ZnCd3O4 (space group Pm-3m) by r²SCAN (remark: doubtful: the cell and its end members may not have kept one structure) → ΔH_mix relative to ZnO (Fm-3m) and CdO (Fm-3m) 77.50 meV atom⁻¹